CuMg2AlSe4 (I-42m) by r2SCAN, an upper bound → stabilisation energy of the polar phase relative to the non-polar reference 0.0 meV atom⁻¹, polarization switching barrier 0.0 meV atom⁻¹
Mg3ZnO4 (Cm) by r2SCAN+rVV10, an upper bound → stabilisation energy of the polar phase relative to the non-polar reference -81.8 meV atom⁻¹, polarization switching barrier 164.0 meV atom⁻¹
MgCd2S3 (Cmc21) by r2SCAN, an upper bound → stabilisation energy of the polar phase relative to the non-polar reference 72.9 meV atom⁻¹, polarization switching barrier 72.9 meV atom⁻¹
MgZn7O8 (P3m1) by r2SCAN+rVV10, an upper bound → stabilisation energy of the polar phase relative to the non-polar reference 42.8 meV atom⁻¹, polarization switching barrier 44.1 meV atom⁻¹
MgZn4S5 (Cmc21) by r2SCAN, an upper bound → stabilisation energy of the polar phase relative to the non-polar reference 152.5 meV atom⁻¹, polarization switching barrier 152.5 meV atom⁻¹
TlNbTeO6 (Ima2) by r2SCAN, an upper bound → stabilisation energy of the polar phase relative to the non-polar reference 5.2 meV atom⁻¹, polarization switching barrier 5.2 meV atom⁻¹